First-principles data

Formula & Symmetry & Case & experimental value & Theory & Result \\
\hline
triclinic InSb2Te & P-1, No. 2 & -1.5% isotropic strain within the (010) plane & - & DFT (PBEsol) & lattice constant a 4.225 Å; lattice constant b 6.859 Å; lattice constant c 8.870 Å; density 7.018 g/cm³; mean distance to the nearest neighbour 2.929 Å; shortest distance from Sb to its first shell of neighbours 2.911 Å \\
HgZn3SeTe3 & Amm2 & - & - & r2SCAN meta-GGA & lattice constant a 4.329 Å; lattice constant b 8.668 Å; lattice constant c 12.25 Å; density 6.202 g/cm³; mean distance to the nearest neighbour 2.609 Å \\
hexagonal InZnTi4N2 & P-6m2, No. 187 & uniaxial strain ε = -1% along [1-100] & - & r2SCAN meta-GGA & lattice constant a 3.021 Å; lattice constant c 13.67 Å; density 6.112 g/cm³; mean distance to the nearest neighbour 2.274 Å; shortest distance from N to its first shell of neighbours 2.067 Å; longest distance from N to its first shell of neighbours 2.086 Å \\
trigonal cesium hexachlorozirconate & P-3m1, No. 164 & uniaxial strain ε = +0.5% along [1-100] & unstrained Cs2ZrCl6 (cubic, Fm-3m): density 3.33 g/cm³ & HSE06 hybrid DFT & lattice constant a 7.441 Å; lattice constant c 6.225 Å; density 3.180 g/cm³; mean distance to the nearest neighbour 2.747 Å; shortest distance from Zr to its first shell of neighbours 2.471 Å; longest distance from Zr to its first shell of neighbours 2.473 Å \\